Task: estimate the r2SCAN+rVV10 result for a Sn atom (bonded to 4 N, and to N of the surface) of intact adsorbed Sn(NMe2)4 on bare cubic TaN(100), distorted (coverage 0.65 per nm²) (remark: the thin slab distorts; the surface is metastable, as it has a lower form; at best metastable, as a reacted form is lower).
Answer: Sn-N bond length (min) 2.07 Å, length of the longest tin–nitrogen bond 2.21 Å, length of the Sn-N bond to the substrate 2.27 Å and z coordinate relative to the highest non-hydrogen atom of the slab without adsorbate 2.5 Å